Simulation summary

Within ωB97M-V//ωB97X-D3(BJ), gaseous HfCp2(OH)⁺ (cation of: bis(cyclopentadienyl)(hydroxo)hafnium) is found to have a GS spin multiplicity of 1.
gaseous RuOF3 (name: trifluorooxoruthenium) was studied in ωB97M-V//ωB97X-D3(BJ), where its GS spin multiplicity equals 2.